Calculated properties

Within HSE06 on r²SCAN geometries, an H atom (neighbours In at 1.89 Å (which has 4 O), In at 1.99 Å (5 O); nearest O at 2.59 and 2.83 Å) at an O vacancy holding one H (charge 0; as H on metal; the missing O was bonded to 2 In and 1 Ga; nearest metals Ga at 2.0 Å, In at 2.0 Å, In at 2.1 Å, In at 3.7 Å and Ga at 3.7 Å) in a-InGaO (In:Ga = 1:1) (remark: a learned potential made the glass; it may ionize in a larger cell; this form is never the stable one in HSE06) is found to have a s-orbital spin population in the atom's PAW sphere of 0.029 electrons.
Bismuth impurity atoms dissolved in Cu (Fm3̄m) was studied in RPBE on r²SCAN geometries (remark: the same calculation in r2SCAN missed its lab check on differences between solutes), where its equilibrium vacancy-mechanism diffusion activation energy Q, measured from its lowest-energy site equals 1.21 eV.
Within DD-r²SCAN, the Ag_{Si}-Hᵢ complex in diamond cubic Si (energetically preferred configuration in each charge state) (remark: the spin is unsure) is found to have a (0/-) acceptor level above the valence band of 0.75 eV, a pressure coefficient of the (0/-1) transition level relative to the valence band maximum of -29 meV/GPa and a pressure derivative of the (0/-1) level depth below the conduction-band minimum of 12 meV/GPa.
Within rev-vdW-DF2, atomic O on the Si-terminated MnP-type RhSi(011) surface (axes b < a < c, the most weakly bound atom of an adsorbed layer of 10.1 O atoms/nm² (8 per cell), with the others left on the surface, most stable site) (remark: the layer reconstructs the surface, and other reconstructions may be lower; metastable, as a structure with a displaced host atom lies over 1 eV lower) is found to have an O local vibrational mode (LVM) frequency, lowest of three, host frozen of 266 cm⁻¹, a frequency ν of the second stiffest of the three localized O modes with the host held fixed of 392 cm⁻¹ and a highest of three vibrational eigenfrequencies with only the O atom free to move of 747 cm⁻¹.
Within rev-vdW-DF2, H_ad on the Si-terminated TaSi₂(101̄2) slab already carrying 19.6 F adatoms per nm² (A = 1.53 nm²) (remark: the surface itself rearranges; the layer rearranges into a lower form than its reference; an adsorbed state may be short-lived; the layer has a lower arrangement that the search missed; may include a further rebuilding of the surface) is found to have a net charge of the adsorbed species by Bader analysis of -0.56 e, an adsorption-induced work function change of -0.08 eV and a harmonic ν_max of the adsorbate of 1673 cm⁻¹.
Within DFT-r2SCAN, an In atom (bonded to 6 O; 2.13 Å from the defect) at an O vacancy (charge +2; the missing O was bonded to 1 In, 1 Ga and 1 Zn; nearest metals In at 2.1 Å, Ga at 2.4 Å, Zn at 2.7 Å, Ga at 3.6 Å and Ga at 3.7 Å) in InGaZnO₄ quenched into the amorphous state at 3 K ps⁻¹ (remark: not checked against measurements; a learned potential made the glass; includes a lasting rearrangement of the glass; without the cell's charged background, about 0.2 eV higher per unit of positive charge; with the core hole its sign may differ) is found to have an In 1s BE shift (initial state only) vs. mean In BE of the defect-free film of 0.76 eV and an initial-state In 1s core-level binding energy shift relative to the same atom in the defect-free structure of 0.64 eV.
Within DFT-HSE06, Zr on La's site next to interstitial H in hexagonal La2O3 (P-3m1) (charge +1, spin 1/2, about C1 symmetry, nucleus: La with 7 O at 2.33 to 2.87 Å and 1 H at 2.69 Å, 2.69 Å from the atom with the most spin) (remark: this charge is never the stable one) is found to have a N↑ − N↓ in the atom's Voronoi cell of 0.031 electrons, a s-orbital spin population in the atom's PAW sphere of 0.001 electrons, a p-projected spin magnetization within the atom's PAW sphere of 0.003 electrons, a Nd↑ − Nd↓ in the atom's PAW sphere of 0.014 electrons and an atomic f spin population ρf (PAW sphere) of 0.005 electrons.
The La_{Hf}-V_{O} complex in HfSiO₄ (I4₁/amd) (charge +2, spin 1/2, about C1 symmetry, nucleus: O with 1 Si at 1.65 Å and 2 Hf at 2.10 to 2.88 Å, with the most spin) was studied in r²SCAN on HSE06 geometries (remark: the defect's images may have set the spin's place), where its ¹⁷O nuclear quadrupole coupling e²Qq/h equals -8.08 MHz and its N↑ − N↓ in the atom's Voronoi cell equals 0.509 electrons.
Within DFT-r2SCAN, a Ga atom (bonded to 4 O; 3.76 Å from the defect) at an O vacancy holding two H (charge 0; as two H on metals; the missing O was bonded to 3 In and 1 Zn; nearest metals In at 2.2 Å, Zn at 2.2 Å, In at 2.3 Å, In at 2.5 Å and Ga at 3.2 Å) in amorphous In-Ga-Zn-O (In:Ga:Zn = 4:1:1) (remark: not checked against measurements; a learned potential made the glass; with the core hole its sign may differ) is found to have a Ga 1s BE shift (initial state only) vs. mean Ga BE of the defect-free film of -0.11 eV and an initial-state Ga 1s core-level binding energy shift relative to the same atom in the defect-free structure of -0.02 eV.
Within rev-vdW-DF2, solid Ho(bipy)(hfac)3 (molecular crystal, sp. gr. P21/c, Z_prim = 8, one ordered configuration of the disordered crystal) is found to have an average length of the Ho–O bonds of 2.328 Å, an average length of the Ho–N bonds of 2.490 Å, a shortest intermolecular F···H distance of 2.30 Å, an intermolecular d_min(F···F) of 2.66 Å, a shortest intermolecular F···C distance of 2.98 Å and a shortest intermolecular Ho···C distance of 4.32 Å.
Within DFT-r2SCAN, a free-standing (010) slab, 0.69 nm thick, of palladium silicide (PdSi) (Pnma) (4 atomic layers thick, [001] transport direction, T = 300 K) (remark: not checked against measurements) is found to have a Sharvin conductance per width GSh/W at a Fermi-level offset of -0.2 eV of 3.13 G₀/nm, a Sharvin conductance per width GSh/W at a Fermi-level offset of -0.1 eV of 3.43 G₀/nm, a Sharvin conductance per width GSh/W at a Fermi-level offset of +0.1 eV of 3.30 G₀/nm and a Sharvin conductance per width GSh/W at a Fermi-level offset of +0.2 eV of 3.51 G₀/nm.
Mg diffusion along the coincidence interface of Cu(111) with two sheets of graphene (supercell with 12:13 surface unit cells, rotation angle 16.1°, in-plane strains in graphene of -1.5% and -1.5%) was studied in rev-vdW-DF2 (remark: the same calculation in r2SCAN missed its lab check; an idealized interface), where its ΔE_sub of Mg relative to the most stable Mg state there equals 0.00 eV, its relative energy of the substitutional Mg–vacancy pair on Cu sites, referenced to the most stable Mg state there equals 0.72 eV and its Mg interstitial(cy) energy relative to the Mg ground-state configuration there equals 0.75 eV.
Within rev-vdW-DF2 on r²SCAN+rVV10 geometries, a single C atom on free-standing monolayer 1H-WS₂ with two S vacancies, one per face, as close together as possible (remark: r2SCAN+rVV10 missed the one such barrier measured; bonds of the sheet break open; only between two bound sites, not for getting free; leaving the opening costs more; partly strain, at r2SCAN+rVV10's lattice constant) is found to have a permeation barrier across the sheet relative to the landing site of 0.57 eV.
The reaction Si-O + NH3 → Si-NH2 + H-O of one molecule with one Si-O bond in amorphous SiO2 of low density (at one 1.61 Å bond picked as typical, with the attacked Si bonded to 4 O, and the leaving O to 2 Si at an angle of 146° to the bond) was studied in r²SCAN on r²SCAN+rVV10 geometries (remark: the same calculation in r2SCAN+rVV10 missed its lab check on reaction energies; the glass is a bond-switching model), where its product-state energy with the free molecule plus empty glass as the zero of energy (negative = more stable) equals 1.18 eV.
Within LAK on r²SCAN geometries, an O atom (bonded to 1 In and 2 Ga; 3.88 Å from the defect) at interstitial H (charge -1; as H on metal; nearest metals In at 1.8 Å, Ga at 2.5 Å, Ga at 2.7 Å, Ga at 2.9 Å and Ga at 3.0 Å) in amorphous In-Ga oxide (In:Ga = 1:5) (remark: such values missed their lab check; a learned potential made the glass; usually not the lowest form at this charge) is found to have a ¹⁷O NMR quadrupolar coupling parameter C_Q of 5.09 MHz.
interstitial oxygen near the interface of amorphous Al₂O₃ on (2̄01) β-Ga₂O₃ (4.2 Å into the β-Ga2O3 from interface 1, bonded to 2 O at charge +2, bonded to 3 Ga at charge -2) was studied in DFT-HSE06 (remark: one site in one model; its depth differs with its charge; this method missed its lab check), where its Fermi contact coupling of 17O at the atom carrying the most spin, charge state +1 equals -50.9 MHz.